Q: What does HSE06 give for La3CuO6 in Cmc21?
A: The computed max. energy gap near EF is 2.970 eV, the computed electronic gap between occupied and empty levels is 2.175 eV and the max. atomic spin moment ms is 0.948 μB.

Q: What does r2SCAN give for SrPdP (11-20) in P63/mmc, #194 (4.1 Å film)?
A: The work function Φ is 3.13 eV.

Task: estimate the PBEsol result for the point defect S_C (6-fold site) in rhombohedral aluminium carbide (1 in 21).
Answer: substitution energy 0.78 eV

Q: What does r2SCAN give for BaCaAg2Zn2 (11-20) in P-3m1, #164 (7.0 Å film)?
A: The work function Φ is 3.06 eV.

Q: What does PBEsol+DMFT give for a neutral Ge vacancy in Mg2FeRh4Ge in P4/mmm (32-atom cell)?
A: The maximum PM-phase persistent d-shell moment is 2.966 μB and the largest instantaneous d-electron local moment is 3.098 μB.

Q: What does r2SCAN give for the (100) surface of YPtAu2 in I4/mmm (8.1 Å film)?
A: The surface energy is 1.42 J/m2.

Q: What does r2SCAN give for the point defect W_Ni^{0} (site 3 of 3) in WNi7 in P-6m2, #187 (24-atom cell, W-rich)?
A: The energy of formation is 0.72 eV.

Q: What does HSEsol give for CdHgSSe (11-20) in P3m1, #156 (10.6 Å film)?
A: The E_vac − E_VBM is 6.13 eV.